Calculated properties

Within SCAN, Li$_{2}$F [P$\bar{3}$m1, trigonal] (+1.6% [11$\bar{2}$0] uniaxial strain) (remark: doubtful) is found to have a DOS within ~0.2 eV of E$_{F}$ of 0.123 states/eV per atom.
Within PBE, TlSbGe2N4 [I-4] (on the lattice of TlYGe2N4) is found to have a DOS within ~0.2 eV of E$_{F}$ of 0.461 states/eV per atom.
Within r2SCAN, RhCu [P3m1, trigonal] is found to have a DOS within ~0.2 eV of E$_{F}$ of 0.990 states/eV per atom and an average electron speed at the Fermi level of 3.600 10⁵ m/s.
HfO₆Pb₂Ru [P4/mmm, No. 123] was studied in r2SCAN, where its DOS within ~0.2 eV of E$_{F}$ equals 0.241 states/eV per atom and its DOS spin polarization near E$_{F}$ equals -91.22 %.
Within PBE, BiRuO$_{3}$ [R3m, rhombohedral] is found to have a DOS within ~0.2 eV of E$_{F}$ of 0.503 states/eV per atom and a highest spin magnetic moment among all atomic sites of 0.693 Bohr magnetons.
Within LDA, TiCoNiSi6 [P3m1] (at 2.5 GPa) is found to have a DOS within ~0.2 eV of E$_{F}$ of 0.263 states/eV per atom.
Within r²SCAN+rVV10, Co$_{2}$Pd [I4/mmm, tetragonal] is found to have a DOS within ~0.2 eV of E$_{F}$ of 0.776 states/eV per atom, an average electron speed at the Fermi level of 4.152 10⁵ m/s, a DOS spin polarization near E$_{F}$ of -61.41 % and a highest spin magnetic moment among all atomic sites of 1.995 Bohr magnetons.
A 2D sheet of VTe$_{2}$ (vanadium(IV) telluride) was studied in LDA, where its DOS within ~0.2 eV of E$_{F}$ equals 0.872 states/eV per atom and its highest spin magnetic moment among all atomic sites equals 0.008 Bohr magnetons.
Within PBE, WVO4 [Cmmm] is found to have a DOS within ~0.2 eV of E$_{F}$ of 0.616 states/eV per atom.
Within PBEsol, RuNiSi$_{4}$ [R$\bar{3}$m, rhombohedral] (pressure: 8 GPa) is found to have a DOS within ~0.2 eV of E$_{F}$ of 0.328 states/eV per atom.
PtGe$_{3}$Se$_{3}$Te [P4/mmm, tetragonal] was studied in r2SCAN, where its DOS within ~0.2 eV of E$_{F}$ equals 0.267 states/eV per atom.
Within r²SCAN+rVV10, Ta2WMo3 [Amm2] (+6.75% shear strain between [001] and [100]) is found to have a DOS within ~0.2 eV of E$_{F}$ of 0.491 states/eV per atom.